First-principles data

According to rSCAN, Nb4SiGeC2 (P-6m2) (remark: doubtful: it includes the strain energy of another functional's geometry) has a ΔE_f of -0.66 eV per atom.
At the PET-OMat-S (machine-learned potential) level, Sr2CaSnTe4 (P2/m, monoclinic) (remark: without LO-TO splitting) shows a highest optical phonon frequency at Γ of 170 cm-1.
According to GGA-PBEsol, ScSbS (P4/nmm) (remark: without LO-TO splitting) has a highest optical phonon frequency at Γ of 319 cm-1.
At the GGA-PBEsol level, SrCuGe (P-6m2, hexagonal) shows a cell volume per atom of 22.7 Å³ per atom.
At the r²SCAN level, ordered In0.6Ga0.4P0.4Sb0.6 (R3m, rhombohedral) (+1% uniaxial strain along [0001], other dimensions held) (remark: without LO-TO splitting) shows a highest optical phonon frequency at Γ of 314 cm-1.
According to PET-OMat-S (machine-learned potential), ordered ScAl0.75Ga0.25 (Cm, monoclinic) has a cell volume per atom of 20.1 Å³ per atom.
At the GGA-PBEsol level, RbKTl2Br2Cl2 (P2/m) shows a bulk modulus B of 19 GPa.
According to HSE, FeZn (Pm-3m, cubic) has a cell volume per atom of 13.6 Å³ per atom.
At the r²SCAN level, Ga4CO4 (I-4, tetragonal) shows a cell length a of 7.071 Å, a lattice parameter c of 4.647 Å, a D_calc of 5.073 g/cc, an average nearest-neighbor distance ⟨d_NN⟩ of 1.883 Å, a minimum distance from O to its nearest neighbors of 1.878 Å and a longest O–X distance (X = first-shell neighbor) of 1.920 Å.
According to GGA-PBEsol, CaCdC4N4S4 (C2, monoclinic) has a ΔE_f of -0.12 eV per atom.
At the DSH level, Mg2PbS3 (P-3m1, trigonal) shows a calculated E_g^dir of 2.739 eV.
According to GGA-PBEsol, ordered Hf0.5Zr0.5O (P321, trigonal) has a bulk modulus B of 221 GPa.